Computed values

r2SCAN meta-GGA predicts that Nb2TeS2 (space group Cm, #8) (remark: doubtful: it includes the strain energy of another functional's geometry) has an energy of mixing from Nb2Te3 and Nb2S3 in the C2/m structure of 55.58 meV/atom.